Calculated properties

According to r²SCAN, HoLiSn$_{2}$Te$_{4}$ (#65) has an atomic volume of 31 Å^3/atom.
According to r²SCAN, Co$_{7}$SiZn$_{4}$ (#71) has a net spin moment of 0.0 μB per atom.
At the DD-RSH-CAM with spin-orbit coupling level, LiO$_{3}$TlZn (#20) shows a theoretical lowest direct band-to-band transition energy minus band gap in DD-RSH-CAM of 0.00 eV.
At the HSE level, CrO$_{12}$TaTi$_{4}$ (#65) shows a D$_{calc}$ of 5.42 g/cm³ and an energy relative to competing phases of 23 meV/atom.
At the r²SCAN level, Mg$_{2}$O$_{3}$Zn (#139) shows a shear modulus of 113 GPa and an elastic modulus (E) of 278 GPa.
At the r²SCAN level, the (102) surface of WIr (Pnma) shows a specific surface energy of 3.0 J m⁻².
At the r2SCAN+rVV10 level, the (10-1) surface of CsRbPtGe2 (P-1) shows a specific surface energy of 0.5 J m⁻².
According to r²SCAN, NScTi (#166) has a formation energy per atom of -1.4 eV per atom.
According to r²SCAN, the Al$_{2}$CuLiO$_{4}$ (0001) surface (#164) has a specific surface energy of 1.3 J m⁻².
According to r²SCAN, the CaN$_{2}$Ti (011) surface (#59) has a specific surface energy of 1.4 J m⁻².
According to r²SCAN, the AlMoSi (0001) surface (#153) has a specific surface energy of 2.2 J m⁻².
According to r²SCAN, Pd$_{4}$Ti$_{2}$Zn (#139) has a formation energy per atom of -0.6 eV per atom.
At the r²SCAN level, the GaO$_{12}$Ti$_{3}$Tl$_{9}$ (001) surface (#4) shows an ionization potential of 5.0 eV.
At the r²SCAN level, the (010) surface of Hf7Rh2B11 (Cmcm) shows an E$_{ad}$ of O using r²SCAN of -1.14 eV.
At the r2SCAN+rVV10 level, CsGe$_{6}$Nb$_{24}$Te$_{24}$ (#189) shows a formation energy per atom of -0.6 eV per atom.
According to r²SCAN, Ce2Ta2C3 (C2/m) has a net spin moment of 0.0 μB per atom.
At the band alignment in G0W0 (on r2SCAN's bands) level, the AsKMg (001) surface (#129) shows an IP (G0W0) of 3.00 eV and an electron affinity χ of the lowest-energy surface from G_0W_0 of 0.55 eV.
At the r²SCAN level, Ni2HfGa (P63/mmc) shows a formation energy per atom of -0.6 eV per atom.
At the r²SCAN level, the (110) surface of Ti3WCo2O (Fd-3m) shows a specific surface energy of 2.6 J m⁻².
At the DFT-LDA level, B$_{2}$La$_{2}$Pt$_{5}$ (#123) shows an atomic volume of 16 Å^3/atom.
At the r²SCAN level, Mg$_{2}$Ni$_{3}$Pt (#63) (remark: the magnetic order is undecided) shows a net spin moment of 0.3 μB per atom.
At the r2SCAN+rVV10 level, GeHf$_{2}$InTe$_{2}$ (#164) shows a net spin moment of 0.0 μB per atom.
At the r²SCAN level, Co$_{3}$Ni$_{5}$ (#187) shows a net spin moment of 1.2 μB per atom.
At the r2SCAN+U level, Co$_{7}$CuMo$_{8}$O$_{48}$Sr$_{16}$ (#2) shows a net spin moment of 0.0 μB per atom.
At the HSE06+D3 level, Hg2InGa2AlS8 (P-4) shows a theoretical energy band gap of 2.7 eV.
At the r²SCAN level, the B$_{8}$Cd$_{4}$SnZr$_{5}$ (0001) surface (#160) shows a specific surface energy of 0.6 J m⁻².
According to r²SCAN, β-NTa$_{2}$ has a net spin moment of 0.0 μB per atom.
At the r²SCAN level, the Pb$_{3}$Rh$_{8}$Sc$_{6}$ (0001) surface (#164) (remark: on (0001), O next to Pb, H to Rh and Sc) shows an energy of dissociatively adsorbed H$_{2}$O with adjacent fragments, using the r²SCAN functional of 0.53 eV.
At the r²SCAN level, Ba2InNbO6 (Fm-3m) shows a bulk elastic modulus of 157 GPa.
According to r2SCAN+rVV10, O$_{5}$TiTl$_{2}$ (#62) has an E$_{ST}$ (hole) of 0.41 eV and a single-particle level of the hole polaron measured from the VBM of 1.11 eV.
According to r²SCAN, the (0001) surface of TlLaO2 (R-3m) has a specific surface energy of 0.1 J m⁻².
According to r²SCAN, the (111) surface of L12 Pt3Pb (Pm-3m) has a vacuum work function of 4.8 eV.